Relaxed structures from a DFT study of the aqueous cleavage of the Si-Ge bond of Si(GeH3)2F-GeH3 (a cluster model of SiGe) by water; 3 further explicit waters

They can include metastable forms and fragments. Learned potentials proposed many of the starting structures.

An intermediate (1 F, 3 Ge, 17 H, 4 O and 1 Si atoms, singlet), relaxed in B3LYP-D4 in a continuum of water:
26
pbc="F F F"
F -1.459 1.118 0.408
Si -0.674 -0.443 0.032
Ge -1.135 -0.083 -2.303
Ge -2.286 -1.525 1.458
Ge 0.648 -2.531 -0.342
O -0.932 3.588 -0.592
O 1.023 2.855 1.164
O 0.762 0.357 0.731
O 3.177 -0.535 0.926
H -1.036 -1.374 -3.148
H -0.09 0.907 -2.878
H -2.526 0.542 -2.573
H -1.843 -1.387 2.937
H -2.404 -3.041 1.176
H -3.71 -0.926 1.366
H 1.194 -3.267 0.921
H 1.889 -2.434 -1.285
H -0.273 -3.582 -1.03
H -0.675 3.535 -1.526
H -1.27 2.693 -0.375
H 1.927 3.123 0.935
H 0.435 3.289 0.497
H 1.689 -0.059 0.787
H 0.83 1.373 0.92
H 3.28 -1.166 1.657
H 3.457 -1.026 0.136
